First-principles data

## cubic Tc8Mn3Cu3Ca2O24 (Pm-3)
HSE06 results
energy of formation: -1.67 eV per atom

## monoclinic RhPt3O5 (Pm)
r2SCAN results
energy of formation: -0.59 eV per atom

## Mg2NiRh5B2 (P4/mbm)
r2SCAN results
energy of formation: -0.49 eV per atom

## orthorhombic Mn3O2Te (Ibam)
r2SCAN results
energy of formation: -1.36 eV per atom

## monoclinic Cu2WV (P2_1/m)
r2SCAN results
energy of formation: -0.01 eV per atom

## trigonal Bi3Ag (P-3m1)
r²SCAN+rVV10 results
energy of formation: 0.03 eV per atom

## triclinic Co2Bi4O9 (P1)
r2SCAN results
energy of formation: -1.18 eV per atom

## Zn2SnSiN4 (Pmn21)
r²SCAN+rVV10 results
energy of formation: -0.57 eV per atom

## monoclinic TiZrGe2N5 (P2_1/m)
r2SCAN results
energy of formation: -0.91 eV per atom

## orthorhombic In2S3 (Immm)
r²SCAN+rVV10 results
energy of formation: -0.69 eV per atom
lab value: In2S3 (I41/amd): formation enthalpy -82.8 kcal/mol (Knudsen mass spectrometry)

## FeScSe3 (Cmme)
r²SCAN+rVV10 results
energy of formation: -1.07 eV per atom

## rhombohedral TaCu4O4 (R-3m)
r2SCAN results
energy of formation: -1.15 eV per atom

## tetragonal Ag2SrO2 (I4_1/amd)
r²SCANh results
energy of formation: -1.27 eV per atom

## BeAl2SiN4 (I-4)
r2SCAN results
energy of formation: -1.48 eV per atom

## Ti3Nb2Sb (Pmm2)
r2SCAN results
energy of formation: -0.28 eV per atom

## tetragonal In6Nb3Si (P4bm)
r2SCAN results
energy of formation: -0.10 eV per atom

## hexagonal Zr2SbP (P6_3/mmc)
r2SCAN results
energy of formation: -1.29 eV per atom

## monoclinic Sc3MgGeN5 (Pm)
r2SCAN results
energy of formation: -1.54 eV per atom

## tetragonal Nb2Ru2Mg3K7O12F9 (P4/nmm)
r2SCAN results
energy of formation: -2.72 eV per atom

## orthorhombic WTa3TiB5O20 (Imm2)
HSE06 results
energy of formation: -2.67 eV per atom

## trigonal CaAs2O6 (P-31m)
r²SCAN+rVV10 results
energy of formation: -2.00 eV per atom

## monoclinic ScMgSbO5 (C2/c)
r²SCAN+rVV10 results
energy of formation: -2.70 eV per atom

## CsSrFe3O6 (P21)
HSE06 results
energy of formation: -1.99 eV per atom

## orthorhombic Mo5N4 (Pmmn)
r2SCAN results
energy of formation: -0.46 eV per atom